Simulation summary

Crystal, Space group, System, Method, Result
tetragonal FeRh2In, P4/mmm, -, r2SCAN+SOC, magnetization M 1.2 Bohr magnetons per atom
NbWMo2, F-43m, -, DFT (PBEsol), intrinsic resistivity at 300 K 6 μΩ-cm
cubic ordered Ni2Sn0.5Si0.5O4, F-43m, -, DFT-LDA, largest on-site spin moment 1.546 μ_B
Zr2S3Te, P3m1, -, vdW-DF-C09, formation energy per atom -1.7 eV atom⁻¹
rhombohedral Pb4GeSe2Te3, R3m, -, r2SCAN0, theoretical band gap 1.5 eV
defect chalcopyrite magnesium gallium selenide, -, on the lattice of MgAl2Se4, r2SCAN meta-GGA, average distance from each atom to its closest neighbor 2.442 Å; average distance from the Ga site to its 4 nearest neighbors 2.419 Å
Na2AlF5, P4/mmm, -, r2SCAN meta-GGA, formation energy per atom -3.4 eV atom⁻¹
RhIrCu4, P4/mmm, -, PET-OMAD-S (machine-learned potential), Voigt–Reuss–Hill shear modulus 84.99 GPa; modulus of elasticity (Hill average) 223.5 GPa; c11 305.4 GPa; c12 162.4 GPa; c13 161.1 GPa; c33 241.5 GPa